We ran DFT-PBE on In2GaAlO6 (space group P-6m2) (-2.25% biaxial strain in (0001), no Poisson relaxation) and found that its electron band mass is 0.24 m₀. We ran DFT-PBEsol on BeHgZn2Te4 (space group I-42m) and found that its electron band mass is 0.09 m₀. When InScZnO4 (space group R3m) is calculated with DFT (LDA), the electron band mass is 0.27 m₀. We ran DFT (r2SCAN) on WMoSTe3 (space group P3m1) and found that its electron band mass is 0.78 m₀.